Computed values

According to DFT-r2SCAN, Ba2FeSe (space group P21/m) has an a-axis lattice constant of 4.846 Å, a b-axis length of 4.447 Å, a length of lattice vector c of 13.72 Å, a density of 4.672 g/cm3, an average nearest-neighbor distance ⟨dNN⟩ of 3.060 Å and a mean Fe–neighbor distance (2 nearest neighbors) of 2.409 Å.
According to DFT-r2SCAN, neutral antisite Ni on the Cr sublattice (Ni_Cr) in Cr4NiGaS8 (space group F-43m) (supercell size: 28 atoms) (remark: doubtful) has a near-Fermi-level density of states (DOS, window half-width ≈ 0.4 eV) of 0.182 states/eV per atom, a spin polarization P close to the Fermi level of 11.83 %, a net spin magnetic moment per cell of 22.07 μ_B and a largest local spin magnetic moment μ_spin of 2.903 μ_B.
At the DFT-HSE06 level, a neutral Ir-on-Zr antisite (14-fold site) in ZrIr (space group P21/m) (32-atom cell) shows a near-Fermi-level density of states (DOS, window half-width ≈ 0.4 eV) of 0.417 states/eV per atom.
At the DFT-r2SCAN level, the (110) Y2PdGe surface (space group Amm2) (film thickness 11.5 Å) shows an average nearest-neighbor distance ⟨dNN⟩ of 2.828 Å, an extent of the slab's atomic coordinates along the surface normal of 9.986 Å and a shortest nearest-neighbor distance of 2.731 Å.
According to DFT-PBEsol, Sn2Pb2SeTe3 (space group Cm) has a V/N of 31.0 Å³/atom.
At the DFT-r2SCAN level, the (10-10) Sr3AuIn3Ge2 surface (space group P-62m) (film thickness 6.5 Å) shows an E_surf of 0.86 J/m^2.
According to DFT-r2SCAN, V2Ru3In (space group P4/mmm) has a near-Fermi-level density of states (DOS, window half-width ≈ 0.4 eV) of 0.906 states/eV per atom.
At the DFT-r2SCAN level, the (110) surface of RbKCdO2 (space group I4mm) (8.5 Å film) shows an electron affinity χ of 2.02 eV.
At the BEEF-vdW level, a neutral vacancy on the Cl sublattice (V_Cl) in ReOCl4 (space group I4) (supercell size: 30 atoms) (remark: doubtful) shows a calculated max. energy gap near EF of 0.597 eV.
At the HISS level, Ta5Pt (space group C2/m) shows a near-Fermi-level density of states (DOS, window half-width ≈ 0.2 eV) of 0.441 states/eV per atom.
According to BLYP, Rb2NaP (space group P63/mmc) has a stiffness matrix element C33 of 11.69 GPa, a stiffness matrix element C44 of 8.92 GPa, a Poisson's ratio (Voigt–Reuss–Hill average) of 0.275, a longitudinal sound speed in the polycrystalline material of 2.971 km/s, a speed of sound (shear waves, polycrystal) of 1.655 km/s and an elastic Debye temperature θD of 164.2 K.
At the optB88-vdW level, the (001) KGaSe2 surface (space group C2/c) (film thickness 21.4 Å) shows an ionization energy of 5.24 eV.
According to DFT (LDA), Au substituting for Fe in Mn3FeSi4 (space group R3) (1 in 4) has a near-Fermi-level density of states (DOS, window half-width ≈ 0.4 eV) of 0.908 states/eV per atom, a spin polarization P close to the Fermi level of -8.06 %, a net spin magnetic moment per cell of 6.222 μ_B and a largest local spin magnetic moment μ_spin of 0.562 μ_B.
At the HSEsol level, the (001) SnGe2 surface (space group Imma) (12.0-Å-thick slab passivated with hydrogen) shows a calculated band gap of 0.67 eV.
At the DFT-r2SCAN level, the (001) surface of PdSnS (space group P213) (9.2 Å film) shows an ionization energy of 5.11 eV.
At the DFT-r2SCAN level, a Mg dopant on a Ti site (Mg_Ti) (next to 1 Ti, 12 V and 3 Zr) in ZrTi3V8 (space group P3m1) (site fraction 1/9) shows an a-axis lattice constant of 5.110 Å, a length of lattice vector c of 8.160 Å, an average nearest-neighbor distance at the 16-coordinate dopant site of 3.121 Å and a ΔV_atom/V_atom of 1.615 %.
At the DFT-HSE06 level, FeRu2Ir8 (space group Cm) (remark: not the ground state; doubtful: it includes the strain energy of another functional's geometry) shows a ΔEf of -0.06 eV/atom.
According to DFT-PBEsol, a neutral O interstitial in EuC2 (space group I4/mmm) (24-atom cell) has a maximum displacement of a host atom from its unrelaxed position of 0.439 Å.
According to optB86b-vdW, a neutral vacancy on the K sublattice (V_K) in KLa2TaO6 (space group C2/m) (40-atom cell, μi = μi(pure element)) (remark: doubtful: it includes the strain energy of another functional's geometry) has an E_form of 4.16 eV.
According to WC, a film, in (110) orientation, of TiRu2Si (thickness ≈ 15 Å) has a near-Fermi-level density of states (DOS, window half-width ≈ 0.2 eV) of 0.305 states/eV per atom.
According to DFT-PBEsol, a neutral vacancy on the Al sublattice (V_Al) in ZnAl (space group P4/nmm) (supercell size: 32 atoms) (remark: doubtful) has a near-Fermi-level density of states (DOS, window half-width ≈ 0.4 eV) of 0.355 states/eV per atom.
At the PET-MAD-S 1.6 (machine-learned potential) level, an Au dopant on a Pb site (Au_Pb) (site 4 of 4) in Pb7S5Se2 (space group C2/m) (site fraction 1/21) shows an energy of substitution of 1.72 eV.
At the DFT-r2SCAN level, the (10-10) Mg6IrPd2 surface (space group P-3m1) (film thickness 7.9 Å) (remark: doubtful) shows a near-Fermi-level density of states (DOS, window half-width ≈ 0.2 eV) of 0.393 states/eV per atom.
At the DFT-HSE06 level, cinnabar (mercury sulfide) shows a calculated max. energy gap near EF of 2.285 eV and a calculated E_gap (HOMO-LUMO) of 2.285 eV. When it is measured, the band gap is 2.1 eV (red HgS).